Simulation summary

CsAlSn4Ge (I-4m2), (312) surface | r2SCAN | surface energy σ: 0.47 J/m^2